First-principles data

amorphous indium gallium zinc oxide (In:Ga:Zn = 2:1:3 in atomic ratio) with interstitial hydrogen, q = -1, H attached to an O that binds Ga at 1.94 Å, Zn at 2.03 Å and Zn at 2.28 Å, with the second-nearest O 1.79 Å from H; r2SCAN meta-GGA (remark: a learned potential made the glass; this method's wavenumbers just missed their lab check); ν_O-H (harmonic): 3290 1/cm; O–H distance: 0.986 Å; Bader charge of H: 0.61 e